Calculated properties

At the DFT-PBEsol level, Ge3Hf8Ni (P422) shows an energy of mixing from Hf2Ge and Hf2Ni in the I4/mcm structure of 35.78 meV/atom.